Simulation summary

Cd2Zn3SeSTe3 (space group No. 8) (Cm order with 56% unlike pairs) was studied in GGA-PBEsol, where its energy relative to the Cm order with 67% unlike pairs equals 0.403 meV/atom.

Within PBE0, Li2HgSiSSe3 (space group No. 1) (P1 order with 67% unlike pairs) (remark: doubtful: it includes the strain energy of another functional's geometry) is found to have an energy relative to the Cm order with 67% unlike pairs of -5.633 meV/atom.

Ag2CdSiSTe3 (space group P1) (P1 order with 50% unlike pairs) was studied in HSE06, where its energy relative to the Cm order with 67% unlike pairs equals 3.644 meV/atom.

Ag2ZnSiSSe3 (space group No. 8) (Cm order with 50% unlike pairs) was studied in r²SCAN, where its energy relative to the Cm order with 67% unlike pairs equals -20.67 meV/atom.

Within HSE06, Cd3AlGa2Bi3Te3 (space group No. 9) (remark: doubtful: it includes the strain energy of another functional's geometry) is found to have an energy relative to the Cm order with 67% unlike pairs of -0.069 meV/atom.

Within HSE06, Fe3Co6Ni2Pd4 (space group Cm) (Cm order with 33% unlike pairs) (remark: doubtful: it includes the strain energy of another functional's geometry) is found to have an energy relative to the Cm order with 67% unlike pairs of 30.01 meV/atom.

Within GGA-PBEsol, Li2HgSiS3Se (space group Cm) (Cm order with 50% unlike pairs) is found to have an energy relative to the Cm order with 67% unlike pairs of 8.932 meV/atom.

Within GGA-PBEsol, FeNb2S6 (space group Cc) (remark: doubtful: it includes the strain energy of another functional's geometry) is found to have an energy relative to the Cm order with 67% unlike pairs of 43.77 meV/atom.

Within PET-OMAD-S (machine-learned potential), TaNb2Se6H3 (space group No. 8) (Cm order with 33% unlike pairs) (remark: doubtful: it includes the strain energy of another functional's geometry) is found to have an energy relative to the Cm order with 67% unlike pairs of -0.079 meV/atom.